{"compound": "free-standing (011) slab of monoclinic (P21/c) Hf0.5Zr0.5O2 with 8 cation layers", "system": "alternating Hf and Zr planes, 1 O per surface per 38 Å² cell replaced by 2 Cl each", "method": "one-shot HSE06 on r²SCAN+rVV10 orbitals and geometries", "remark": "not checked against measurements", "surface energy (mean of both faces, relative to the crystal and free HCl and H2O at 0 K) [J m-2]": 0.4, "energy with respect to the bulk monoclinic (P21/c) phase and isolated HCl and H2O molecules at 0 K [meV per cation]": 122.9, "substitution energy per O replaced with 2 Cl, relative to the clean slab, with HCl as reactant and H2O as by-product (negative if exothermic) [eV]": -2.646, "IE shift vs. bare film (from bulk E_v, avg. of both faces) [eV]": 2.44}
{"compound": "diamond cubic Si", "space_group": "Fd-3m", "system": "Se on Si's site next to interstitial Ni, net spin 0 μB at charge +2 and 1 μB at charge +1", "method": "DD-r²SCAN", "remark": "such barriers missed their lab check, and real ones can be far lower", "nonradiative electron capture barrier in the Marcus approximation, charge state +2 before capture [eV]": 2.27, "height of the crossing point above the initial-state minimum in the configuration coordinate diagram, hole capture at q = +1 [eV]": 2.30, "Marcus activation energy for hole capture by the defect in charge state +1 [eV]": 0.50}
{"compound": "surface reaction BHF_ads → BF_ads + H_ads on single-crystal Ir(100)", "method": "harmonic transition-state theory on rev-vdW-DF2", "remark": "this method missed its lab check on barriers; the saddle is mainly another motion than the bond's breaking", "log10(k_1/s⁻¹), forward step, T = 200 °C": 12.2, "log10(k_1/s⁻¹), forward step, T = 300 °C": 12.2, "log10(k_1/s⁻¹), forward step, T = 400 °C": 12.2, "base-10 logarithm of the per-site reverse rate constant in s⁻¹ at 300 °C and unit coverages": -2.3}
{"compound": "θ-Al2O3", "system": "vacancy-Mg pair (VO–MgAl), most stable configuration of each charge state", "method": "HSE06", "remark": "not checked against measurements", "relaxation volume for q = -1, E_F at the VBM [Å3]": 2.6, "Ω_rel for q = -1 with E_F at the conduction-band minimum [Å3]": -4.7, "strain derivative of the defect formation energy, dE_f/dε, for biaxial tension in the (001) plane, q = -1, E_F at the VBM [meV/%]": -31, "strain derivative of the defect formation energy under uniaxial tension along [100], charge state -1, Fermi level at the VBM [meV/%]": -25}
{"compound": "near-interface Si vacancy in Al2O3/Si(001)", "system": "0.2 Å into the Si from interface 1, the upper (001) face of Si against Al2O3, at a site bonded to 2 O + 2 Si", "method": "TASK", "remark": "one site in one model; includes a wider rearrangement of the stack; the carrier is trapped on other atoms nearby; its rebonding leaves an atom further out short of a bond; not converged with the cell's size; the same calculation in HSE06 missed its lab check", "effective Hubbard correlation energy U of the defect at charge -1 [eV]": -0.24}
{"compound": "ordered AlSb0.75As0.25", "space_group": "P-43m, No. 215", "system": "Sb-site F (FSb), chemically ordered alloy, elemental reservoirs (Δμ_i = 0 for all species)", "method": "HSE06", "remark": "not checked against measurements", "defect formation enthalpy with the Fermi energy at midgap [eV]": -1.85, "most stable charge state with the Fermi level at midgap [e]": 0.00, "E_form at the VBM (q = +2) [eV]": -2.51, "E_form at the VBM (q = 0) [eV]": -1.85, "E_form at the VBM (q = -2) [eV]": 0.82}
{"compound": "non-crystalline In–Ga–Zn oxide with [In]:[Ga]:[Zn] = 1:2:1", "system": "O atom (neighbours Zn at 1.91 Å (which has 4 O), Zn at 1.92 Å (4 O), Zn at 1.94 Å (3 O); 2.69 Å from the defect) at an O vacancy with one H 3.4 Å away (charge 0; as H on metal; the missing O was bonded to 1 In, 2 Ga and 1 Zn; the metals nearest to the vacant site are In at 1.8 Å, Zn at 2.0 Å, Ga at 2.5 Å, Ga at 3.2 Å and Ga at 3.3 Å)", "method": "LAK on r²SCAN geometries", "remark": "a learned potential made the glass; this form is never the stable one in HSE06", "l = 0 component of the spin population in the atom's PAW augmentation sphere [electrons]": 0.006, "α minus β p-electron population in the atom's PAW sphere [electrons]": 0.061}
{"compound": "rhombohedral AlLaO3", "system": "La-site Ca (CaLa), charge -1, atom: O with 2 Al at 1.89 Å, 1 Ca at 2.50 Å and 3 La at 2.65 to 2.86 Å, 2.5 Å from the defect", "method": "r²SCAN", "ground-state partial charge on oxygen from Bader analysis [e]": -1.58, "Δq_Bader(O) relative to the pristine bulk [e]": -0.03}